| crystal | system | functional | remark | result |
|---|---|---|---|---|
| the aqueous cleavage of the Si-F bond of Si(SiH3)3-F (a cluster model of silicon after a halogen's etch) by acid hydrolysis with H3O⁺ | no further explicit waters, etchant at 1 mol/L, direct path with no adduct | LC-ωPBE-D3(BJ)/SMD//B3LYP-D4 | this method missed its lab check; the change with temperature is unreliable; with so few waters the separated reactants lie too high, so the etchant seems too reactive | log10 of the reaction rate per bond in 1/s from the Eyring equation at 80 °C with 1 M etchant -15.9; log10 of the reaction rate per bond in 1/s from the Eyring equation at 160 °C with 1 M etchant -11.6 |
| splitting of the silicon–hydrogen bond of Si(GeH3)(OH)2–H (a cluster mimicking SiGe) by the OH⁻ anion in water | 3 added explicit waters, c(etchant) = 1 mol/L, along the associative path | PBE0-D3(BJ)/SMD//B3LYP-D4 | this method missed its lab check; the change with temperature is unreliable | log10 of the reaction rate per bond in 1/s from the Eyring equation at 80 °C with 1 M etchant 4.9 |
| aqueous oxidation of the Si-Si bond of SiH(OSiH3)2-SiH3 (a cluster model of silicon's native oxide) by peracetic acid | microsolvated by 3 additional H2O, c(etchant) = 1 mol/L, oxidation in multiple steps | PBE0-D3(BJ)/SMD//B3LYP-D4 | this method missed its lab check; the change with temperature is unreliable | log10 of the reaction rate per bond in 1/s from the Eyring equation at 80 °C with 1 M etchant 0.5 |
| the aqueous cleavage of the Si-O bond of Si(OSiH3)F2-OSiH3 (a cluster model of SiO2) by acetic acid | 3 further explicit waters, etchant at 1 mol/L, associative path | r2SCAN-D4/SMD//B3LYP-D4 | this method missed its lab check; the change with temperature is unreliable | log10 of the reaction rate per bond in 1/s from the Eyring equation at 80 °C with 1 M etchant -0.3 |
| the aqueous cleavage of the Hf-O bond of Hf(OH)3-OTi(OH)3 (a cluster model of doped or mixed HfO2) by F⁻ | 3 further explicit waters, etchant at 1 mol/L, a path on which the metal first binds the new group | LC-ωPBE-D3(BJ)/SMD//B3LYP-D4 | this method missed its lab check; the change with temperature is unreliable; the metal has fewer neighbors than in many solids, so may react far more easily than its film; the metal may hold too few waters; ωB97M-V's barriers on metals are below measured ones; forms with a further bridge, which can be much lower, were left out | log10 of the reaction rate per bond in 1/s from the Eyring equation at 80 °C with 1 M etchant 3.7 |
| B–O bond cleavage in B(OH)2-OSi(OH)3 (a borosilicate glass cluster model) by NH2O⁻ in aqueous solution | 3 added explicit waters, c(etchant) = 1 mol/L, along the associative path | LC-ωPBE-D3(BJ)/SMD//B3LYP-D4 | this method missed its lab check; the change with temperature is unreliable | log10 of the reaction rate per bond in 1/s from the Eyring equation at 80 °C with 1 M etchant 5.3 |
| the aqueous cleavage of the Si-C bond of Si(CH2SiH3)(OH)2-CH2SiH3 (a cluster model of SiC or SiCO) by acid hydrolysis with H3O⁺ | 3 further explicit waters, etchant at 1 mol/L, direct path with no adduct | LC-ωPBE-D3(BJ)/SMD//B3LYP-D4 | this method missed its lab check; the change with temperature is unreliable; a lower path may exist; probably too high, as the hydronium must stay beside the bond | log10 of the reaction rate per bond in 1/s from the Eyring equation at 80 °C with 1 M etchant -12.6; log10 of the reaction rate per bond in 1/s from the Eyring equation at 160 °C with 1 M etchant -9.8 |
| HF-induced Si–Si bond scission in the silicon model cluster SiH2(SiH3)–SiH3 in the aqueous phase | 3 additional explicit water molecules, 1 M etchant, direct pathway without adduct formation | PBE0-D3(BJ)/SMD//B3LYP-D4 | this method missed its lab check; the change with temperature is unreliable | log10 of the reaction rate per bond in 1/s from the Eyring equation at 80 °C with 1 M etchant -4.4 |